Computed values

rhombohedral NiSc2SiO6 (space group R-3) by r²SCAN (remark: doubtful) => hole eff. mass (directional harmonic avg.) 4.191 m₀
monoclinic Rb4HClBr2 (space group P2/m) by r²SCAN+rVV10 (remark: doubtful) => hole eff. mass (directional harmonic avg.) 4.608 m₀
Na2LiAg2AuC6 (space group C2) by HSE => hole eff. mass (directional harmonic avg.) 2.417 m₀, GH 15.62 GPa, Young's modulus (Voigt–Reuss–Hill average) 40.68 GPa, highest phonon frequency at q = 0 for the cell used in the calculation 2056 cm-1, alloy formation enthalpy from the R32 parent compounds Na2LiAg3C6 and Na2LiAu3C6 -1.686 meV/atom, Poisson's ratio (Voigt–Reuss–Hill average) 0.302
Mg2CdZnO4 (space group P-4m2) by GGA-PBEsol (remark: doubtful) => hole eff. mass (directional harmonic avg.) 0.707 m₀
rhombohedral In3AlP3Sb (space group R3m) by LDA (remark: doubtful: the gap is so narrow that the bands may be inverted) => hole eff. mass (directional harmonic avg.) 0.112 m₀
tetragonal FrLiHgS2 (space group I-4m2) by MS-B86bl => hole eff. mass (directional harmonic avg.) 0.866 m₀
hexagonal SrLiAs (space group P6_3/mmc) by r²SCAN+rVV10 => hole eff. mass (directional harmonic avg.) 0.279 m₀
trigonal Tl7InS4 (space group P3m1) by r²SCAN => hole eff. mass (directional harmonic avg.) 0.651 m₀, highest phonon frequency at q = 0 for the cell used in the calculation 220.7 cm-1, alloy formation enthalpy from the P-3m1 parent compounds In2S and Tl2S -4.289 meV/atom